First-principles data

* hexagonal SrAuSb (#194): r2SCAN+rVV10 surface energy for the energetically favored orientation and termination 0.71 J/m2
* rhombohedral SrYS2 (#166): r²SCAN surface energy for the energetically favored orientation and termination 0.60 J/m2, work function ϕ of the energetically favoured termination of the easiest-to-form crystal face 1.80 eV
* rhombohedral YAcS2 (#166): r²SCAN surface energy for the energetically favored orientation and termination 0.65 J/m2, work function ϕ of the energetically favoured termination of the easiest-to-form crystal face 1.98 eV